Computed values

DFT-r2SCAN run on interstitial H near the interface of Al2O3 on As-terminated In0.5Ga0.5As(001), depth 1.2 Å in In0.5Ga0.5As from interface 2, bottom In0.5Ga0.5As(001) face (As-terminated) in contact with Al2O3, As coordination 1 at charge +1 and 1 at charge -1 (remark: one site in one model; one charge is only metastable; includes a wider rearrangement of the stack; the same calculation in HSE06 missed its lab check) finished: (+1/-1) charge transition level above the VBM of In0.5Ga0.5As = 0.40 eV, (0/-1) charge transition level above the VBM of In0.5Ga0.5As = -1.05 eV